Calculated properties

According to r2SCAN+rVV10, the etch step (*CH2)2(*O)SiF + HF(g) + HF(g) → (*CH2)2SiF2 + *OH + HF(g) (HF breaking the Si-O back bond, with a second HF as the proton's relay; CH2 in place of two of the site's O neighbours) on α-cristobalite SiO2(101) with 4.9 single silanols per nm² (1.63 nm² cell) has a vacuum-aligned HOMO level of the starting slab of -7.67 eV, a slab LUMO energy vs. vacuum before the reaction step of -1.38 eV, a vacuum-referenced energy of the slab's highest occupied state after reaction and desorption of any volatile product of -8.01 eV and a slab LUMO energy vs. vacuum after reaction, with any gas-phase product removed of -1.45 eV.